DFT results

reaction Cu(P(CH3)3)(acac)* + H* → Cu(P(CH3)3)* + Hacac* on Al/Cu-terminated η2-CuAl(001) (axes b < c < a), Hacac: acetylacetone (enol), acac: acetylacetonate
functional: RPBE//rev-vdW-DF2
remark: this method puts whole depositions too far uphill
Δ$_{r}$E for separately adsorbed species: -0.45 eV

amorphous In-Ga-Zn oxide (In:Ga:Zn = 3:1:2), O atom (bonded to 2 In and 1 Ga; 3.15 Å from the defect) at two interstitial H from a split H2 (charge 0; as one H on metal and a hydroxyl; the metals nearest to either H are Zn at 1.6 Å, Zn at 1.9 Å, Ga at 2.3 Å, Zn at 2.5 Å and In at 2.7 Å)
functional: r2SCAN meta-GGA
remark: not checked against measurements; a learned potential made the glass; includes a lasting rearrangement of the glass; with the core hole its sign may differ
O 1s binding energy shift without final-state effects, relative to the O average in the defect-free film: 0.08 eV
initial-state chemical shift of the O 1s XPS binding energy from the same atom's defect-free value: 0.11 eV

amorphous Si$_{2}$N$_{2}$O slab with 1.7 NH$_{2}$/nm², 3.4 OH/nm² and 3.4 NH/nm² on its surface, surface Si atom (bonded to O and 2 N, and to C of the adsorbate; 2.0 Å below the adsorbate-free surface's top heavy atom) beside reacted CF2 (inserted into a surface Si-N bond), areal coverage of 0.85 per square nanometer
functional: r2SCAN ΔSCF on r2SCAN+rVV10 geometries
remark: its lab check passed, but had no case like this; one small patch, and a learned potential made the glass; the surface is metastable, as it has a lower form; other products may be lower
Si 2p3/2 binding energy (referenced to the vacuum level of the adsorbate-free surface, calibrated to one measured line): 106.65 eV
ΔE$_{B}$(Si 2p3/2) relative to the substrate line: -0.01 eV
Si 2p3/2 BE shift from the substrate line (initial-state part only): -0.10 eV
screening component of the substrate-referenced silicon 2p3/2 binding-energy shift: 0.09 eV

gaseous Ir(OH)2F4
functional: ωB97M-V//ωB97X-D3(BJ)
ground-state multiplicity: 4